## L12 Rh3V, Cr at the vanadium position (Cr_V), site fraction 1/8
TASK results
remark: doubtful
DOS within ~0.4 eV of EF: 0.778 states/eV per atom
near-EF spin polarization: 12.24 %
total magnetic moment per cell: 2.959 μ_B
largest atomic spin magnetic moment: 3.343 μ_B

## Sn5Se7 (C2/m)
LAK results
remark: doubtful
DOS within ~0.4 eV of EF: 0.199 states/eV per atom

## orthorhombic Al6Mn, Cd at the Mn position (Cd_Mn), site fraction 1/6
rMS-RPBEl results
DOS within ~0.4 eV of EF: 0.339 states/eV per atom

## TiIrGe (P-62c), Sb substituting for Ge, 1 in 12
PBEsol results
DOS within ~0.4 eV of EF: 0.461 states/eV per atom

## Y3Ca (P63/mmc)
vdW-DF2 results
DOS within ~0.4 eV of EF: 1.859 states/eV per atom

## Hf8C3N2 (C2/m), neutral Hf vacancy (next to 3 C and 1 N), 26-atom cell
optB88-vdW results
DOS within ~0.4 eV of EF: 0.407 states/eV per atom

## ZrTe2 (P63mc)
LDA results
DOS within ~0.4 eV of EF: 0.314 states/eV per atom

## Au2RhY (I-4m2)
HSE06 results
DOS within ~0.4 eV of EF: 0.294 states/eV per atom

## AlGa3Ca (I4mm), Zn at the Al position (Zn_Al), site fraction 1/9
HSE06 results
remark: doubtful
DOS within ~0.4 eV of EF: 0.213 states/eV per atom

## Sn4Cu6Ag5Ni (Pm), neutral Ag vacancy defect (Vac_Ag) (site 4 of 5), 32-atom supercell
HSE06 results
DOS within ~0.4 eV of EF: 0.260 states/eV per atom

## D022 Pd3V, Li at the Pd position (Li_Pd) (site 2 of 2), site fraction 1/24
PBEsol results
DOS within ~0.4 eV of EF: 0.868 states/eV per atom
near-EF spin polarization: 15.07 %
largest atomic spin magnetic moment: 0.382 μ_B

## Ru4YAs6P6 (R-3)
r2SCAN results
DOS within ~0.4 eV of EF: 0.260 states/eV per atom
E_mix (ref. YRu4P12 and YRu4As12, both Im-3): 30.73 meV atom⁻¹

## Ni7PtGe8 (Cm), Fe at the Ni position (Fe_Ni) (site 4 of 5), site fraction 1/14
LDA results
DOS within ~0.4 eV of EF: 0.347 states/eV per atom

## Heusler AlCu2Ti, Ga at the Al position (Ga_Al), site fraction 1/8
optB88-vdW results
DOS within ~0.4 eV of EF: 0.466 states/eV per atom

## MgLaSn (P63/mmc), neutral Mg-on-Sn antisite, 36-atom cell
r²SCAN+D3(BJ) results
DOS within ~0.4 eV of EF: 0.514 states/eV per atom

## EuFe4P12 (Im-3), Co substituting for Fe, 1 in 8
PBEsol results
DOS within ~0.4 eV of EF: 0.602 states/eV per atom
near-EF spin polarization: 44.16 %
total magnetic moment per cell: 11.87 μ_B
largest atomic spin magnetic moment: 6.524 μ_B